Computed values

PtPbBiO6 [P312], -1.2% biaxial strain in the (0001) plane
functional: r2SCAN+rVV10
calculated E<sub>gap</sub>: 0.00 eV

Cu<sub>5</sub>YTe [No. 123]
functional: r²SCAN
calculated E<sub>gap</sub>: 0.00 eV

CdRuPdIn [F-43m], on the lattice of MgRuPdIn
functional: HISS+SOC
calculated E<sub>gap</sub>: 0.00 eV

BiLaMg<sub>2</sub>O<sub>6</sub> [No. 148]
functional: PBEsol
calculated E<sub>gap</sub>: 1.93 eV

Al<sub>2</sub>SrP<sub>2</sub> [No. 166], on the lattice of SrIn2P2
functional: r²SCAN
calculated E<sub>gap</sub>: 0.64 eV

Sc<sub>3</sub>SbSe<sub>2</sub>Te<sub>4</sub> [No. 160]
functional: HSE06+D3(BJ)
calculated E<sub>gap</sub>: 0.37 eV

B<sub>5</sub>N<sub>2</sub>P<sub>2</sub>As [No. 119], -3% uniaxial strain along [001]
functional: vdW-DF-cx
calculated E<sub>gap</sub>: 0.22 eV

BaCaLa2O5 [Immm]
functional: r²SCAN
calculated E<sub>gap</sub>: 2.73 eV